We ran GGA-PBEsol on the (110) surface of Au2Al intermetallic [Fm-3m] (17.0 Å film) and found that its DOS near E_F (about ±0.2 eV) is 0.356 states/eV per atom. When La5CoIn [P4/mmm] is calculated with r²SCAN, the unit cell dimension a is 5.016 angstrom, the lattice parameter c is 8.318 angstrom, the density ρ is 6.889 g/cm3, the average nearest-neighbour interatomic distance is 3.132 angstrom and the mean In–neighbor distance (12 nearest neighbors) is 3.579 angstrom. When the (010) surface of ZrTi3Nb3 intermetallic [P21/m] (11.8 Å film) is calculated with GGA-PBEsol, the work function Φ is 4.49 eV. When ordered Ga0.125Al0.875Sb0.25As0.75 [Pmm2] is calculated with HSE, the calculated band gap E_g is 1.19 eV. We ran EV93 on a Sn substitutional on Nb in NbW3 intermetallic [P42/mmc] (1 in 8) and found that its DOS near E_F (about ±0.4 eV) is 0.590 states/eV per atom. When a neutral vacant Mg site (10-fold site) in Mg9LaSc2 intermetallic [C2/m] (36-atom cell, from the pure elements) is calculated with GGA-PBEsol, the formation energy is 0.93 eV. We ran HISS on the Cs3 O2 S2 V1 (100) surface [Imm2] (13.0 Å film) and found that its calculated direct band gap is 3.689 eV. When the (101) surface of Ca2Rh intermetallic [I4/mcm] (11.5 Å film) is calculated with optB86b-vdW, the work function Φ is 3.08 eV. We ran MS-PBEl on Nb2RhAu2 intermetallic [Immm] and found that its DOS near E_F (about ±0.2 eV) is 0.664 states/eV per atom. When the (100) surface of TiAu4 intermetallic [I4/m] (6.5 Å film) is calculated with HSE, the work function Φ is 4.90 eV. We ran r²SCAN on ordered CaAgAl1.5Ga1.5 [C2] and found that its density ρ is 4.900 g/cm3, its average nearest-neighbour interatomic distance is 2.714 angstrom, its unit cell dimension a is 5.809 angstrom, its lattice parameter b is 11.76 angstrom, its lattice parameter c is 5.814 angstrom and its angle between the a and c axes of the conventional cell is 90.33 °. We ran r²SCAN on Pt8Sb (platinum antimonide) [I4/mmm] and found that its formation energy per atom is -0.09 eV/atom. We ran GGA-PBEsol on the (001) surface of Ca4In2O [I41/amd] (6.8 Å film) and found that its specific surface energy is 0.75 J m-2. We ran GGA-PBEsol on a slab cut parallel to the (110) plane of calcium triphosphide (CaP3) (about 11 Å thick, with Sb for the outermost P) and found that its work function Φ is 4.34 eV. When a neutral O interstitial in Sr2IrGaO6 [C2/m] (30-atom cell) is calculated with r²SCAN (remark: doubtful: two programs disagree under PBEsol), the DOS near E_F (about ±0.4 eV) is 0.256 states/eV per atom, the total magnetization of the cell is 6 μ_B and the maximum spin magnetic moment on a single atom is 0.957 μ_B. When a Pt substitutional on Ni in Co4NiSi5 (cobalt nickel silicide) [P4/m] (1 in 4) is calculated with N12 (remark: doubtful: the cells may differ in a second way, such as a distortion that only some of them made, so their differences needn't come from the stated change), the DOS near E_F (about ±0.4 eV) is 0.649 states/eV per atom, the spin polarization around the Fermi energy is -4.52 %, the total magnetization of the cell is 1.404 μ_B and the maximum spin magnetic moment on a single atom is 0.130 μ_B. When a slab cut parallel to the (001) plane of SrCuSn2 intermetallic (about 9 Å thick) is calculated with optPBE-vdW, the work function Φ is 4.07 eV. When a neutral Ge vacancy in a sheet of AlGeTe3 (40-atom cell) is calculated with mBEEF, the maximum spin magnetic moment on a single atom is 0.123 μ_B. We ran B1WC on ordered InSe0.5S0.5 [P3m1] and found that its calculated largest energy gap near the Fermi level is 1.319 eV and its calculated HOMO-LUMO energy gap ΔE_HL is 1.319 eV. We ran vdW-DF on BaAu2AlSn intermetallic [P4/nmm] and found that its DOS near E_F (about ±0.4 eV) is 0.474 states/eV per atom. When the (100) surface of BaZnAlSi2 (barium zinc aluminum silicide) [I-4m2] (8.9 Å film) is calculated with HSE, the DOS near E_F (about ±0.2 eV) is 0.179 states/eV per atom. We ran rev-vdW-DF2 on a freestanding sheet of ordered In0.5Ga0.5Se [C2/m] (2 layers) and found that its calculated band gap E_g is 1.08 eV. When a neutral Te antisite on the Hg site (site 5 of 5) in Cd1 Hg5 S1 Te5 [Cm] (36-atom cell, from the pure elements) is calculated with DFT-LDA (remark: doubtful: it includes the strain energy of another functional's geometry), the formation energy is 1.56 eV. We ran GGA-PBEsol on Cd1 Pb1 Se2 Sn2 Te2 [Pmmm] and found that its bulk modulus is 53 GPa. We ran HSE on a neutral Ta antisite on the Hf site (site 2 of 2) in Hf3Ta4C7 (hafnium tantalum carbide) [C2/m] (42-atom cell) and found that its DOS near E_F (about ±0.4 eV) is 0.210 states/eV per atom. When a Pb substitutional on Mg in BaMgAg intermetallic [Pnma] (1 in 8) is calculated with MACE-MPA-0 (machine-learned potential), the energy of substitution is -0.51 eV. When Ca3Cu3Ga6Sn2Si [C2] is calculated with PET-OMAD-S (machine-learned potential), the Γ-point frequency of the computational cell's topmost phonon branch is 362.3 cm-1. We ran rVV10 on a freestanding sheet of In2HfSe3 (indium hafnium selenide) [P21/m] (2 layers) and found that its average nearest-neighbour interatomic distance is 2.801 angstrom, its thickness t measured between outermost atomic centres is 21.02 angstrom and its average interlayer spacing is 10.68 angstrom. When the pyrite-type lithium superoxide (001) surface (12.0 Å film) is calculated with HISS, the calculated band gap E_g is 0.00 eV. When the (101) surface of PtAl4Ge (platinum aluminum germanide) [P4/mmm] (10.3 Å film) is calculated with GGA-PBEsol, the calculated band gap E_g is 0.00 eV. We ran r²SCAN+SOC on a neutral Hf antisite on the Zr site (next to 4 C and 2 N) in C1 Hf1 N1 Zr1 [I-4m2] (32-atom cell, from the pure elements) (remark: doubtful: it includes the strain energy of another functional's geometry) and found that its formation energy is -0.10 eV. We ran SCAN0 on a neutral vacant Ti site in Ba3Ti2SnO9 (barium titanium tin oxide) [Cmm2] (30-atom cell) and found that its calculated HOMO-LUMO energy gap ΔE_HL is 2.321 eV, its total magnetization of the cell is 4 μ_B and its maximum spin magnetic moment on a single atom is 0.720 μ_B.